Simulation summary

[rev-vdW-DF2] reaction SiCH3* → CH3* + Si* on Ni-terminated δ-Ni2Si(100) (axes b < a < c) precovered with 2.9 PF3 per nm², A = 1.05 nm²: TS C···Si distance (bond cleavage) = 2.31 Å, absolute value of the transition-state imaginary frequency, frozen slab = 191 cm-1, Q_ads^TS (Bader, net) = 0.30 e, ZPE correction to Ea,fwd = -0.06 eV
[rev-vdW-DF2] cyclo[C(CH2CH3)(SiI3)CHCHCHCH]* → EtCp* + SiI3* on Co/Si-terminated CoSi2(110): TS C···Si distance (bond cleavage) = 2.35 Å, absolute value of the transition-state imaginary frequency, frozen slab = 99 cm-1, Q_ads^TS (Bader, net) = -0.67 e, ZPE correction to Ea,fwd = -0.10 eV